- PtCuSb (F$\bar{4}$3m, #216), (110) face, 12.9 Å film: HSE06 mean density of states in a window of roughly ±0.2 eV centred on E$_{F}$ 0.362 states/eV per atom
- Zn$_{2}$Cd$_{3}$MgTe$_{4}$S$_{2}$ (Cm, #8): LDA (remark: doubtful: it includes the strain energy of another functional's geometry) ΔE$_{f}$ -0.48 eV per atom
- LaNiSb (P63/mmc): PBEsol ΔE$_{f}$ -0.88 eV per atom
- V$_{2}$CS (R$\bar{3}$m, #166), S-site P (P$_{\mathrm{S}}$), 1 in 7: PET-OMAD-S (machine-learned potential) ΔE$_{sub}$ 0.66 eV